Simulation summary

Compound, Case, Theory, Remark, Decadic logarithm of the barrier-crossing frequency per vacant site in s⁻¹ from the gas at 1 Torr and 250 °C, Decadic logarithm of the barrier-crossing frequency per vacant site in s⁻¹ from the gas at 1 Torr and 600 °C
dimerized Si(100)-(2×1) with one NH2 at the same end of every dimer in the row and one H at the opposite end, "etch step (*Si)2(*SiH)Si(NH2) + HCl(g) → (*Si)2SiCl(NH2) + *SiH2 (HCl breaking the Si-Si dimer bond), 1.18 nm² slab model", transition-state theory on rev-vdW-DF2//r²SCAN+rVV10, r2SCAN+rVV10 missed its lab check on barriers; a higher saddle may lie on the way, -1.4, 0.5